{"compound": "Sc₂InN₃", "space_group": "P3̄m1", "system": "+1% axial strain in the [0001] direction", "method": "G0W0+BSE", "index of refraction at 589 nm (excitons included)": 3.134}
{"compound": "ScTi₂TaO₈", "space_group": "I4̄m2", "method": "HSE06+BSE", "index of refraction at 589 nm (excitons included)": 2.370}